- PdNb2Se6 (C2/m): rVV10 volume 23.0 Å³ per atom